Computed values

1. Ti solute atom at the [001] symmetric tilt Σ5 (310) grain boundary in face-centred cubic Rh, solute at its minimum-energy site, area per solute 0.91 nm²: r2SCAN nearest Rh neighbour distance from the Ti solute 2.59 Å, q_Bader of the Ti solute 1.56 e, V_Vor(Ti solute) 13.6 Å³